Calculated properties

Calculations on inward diffusion of H at the stepped Mo(321) surface (the most weakly bound atom of an adsorbed layer of 14.4 H atoms/nm² (8 per cell), with the others left on the surface, from its most stable site on the surface to that up to 2.15 Å deep) with rev-vdW-DF2 (remark: not checked against measurements) yield an E_a (overall, without ZPE) of 0.85 eV, a barrier zero-point correction ΔZPE of 0.04 eV and a frequency prefactor evaluated at 300 °C of 8e+12 s⁻¹. Calculations on the reaction NH3(g) → NH2* + H* (dissociative adsorption; NH2 goes to the Al atom and H to the N atom) at two bonded surface atoms (bare Al and bare N) on adsorbate-free GaN(10-10) (1.32 nm² cell) with HSE06-D3(BJ)//r2SCAN+rVV10 (remark: not checked against measurements) yield an adsorption energy prior to reaction, negative for binding of -1.99 eV. With harmonic transition-state theory on r2SCAN+rVV10//rev-vdW-DF2, we obtain for the surface reaction CH3C(CH)C(CH2)CH3(ads) + O(ads) → CH3C(C)C(CH2)CH3(ads) + OH(ads) on Ru(0001) (remark: the same calculation in rev-vdW-DF2 missed its lab check on barriers) a base-10 logarithm of the per-site forward rate constant in s⁻¹ at 200 °C and unit coverages of -2.2, a base-10 logarithm of the per-site forward rate constant in s⁻¹ at 300 °C and unit coverages of 0.5, a base-10 logarithm of the per-site forward rate constant in s⁻¹ at 400 °C and unit coverages of 2.5 and a log10 of the reverse reaction rate per site in s⁻¹ at unit coverages and 300 °C of 3.9. With DFT-r2SCAN, we obtain for an O atom (bonded to 1 In, 1 Ga and 2 Zn; 2.95 Å from the defect) at interstitial H (charge -1; as a hydroxyl; nearest metals Zn at 2.4 Å, Zn at 2.4 Å, In at 2.5 Å, Ga at 2.6 Å and In at 2.6 Å) in a-InGaZnO4 obtained at a quenching rate of 270 K ps⁻¹ (remark: not checked against measurements; a learned potential made the glass; metals trap two of the electrons, and in HSE06 such forms are almost never as stable as charge +1; without the cell's charged background, about 0.2 eV higher per unit of positive charge; with the core hole its sign may differ) an O 1s XPS binding energy shift (initial-state approximation) referenced to the mean of all O sites in the defect-free film of 0.12 eV and an initial-state contribution to the O 1s binding energy shift, referenced to the same atom with no defect present of -0.05 eV.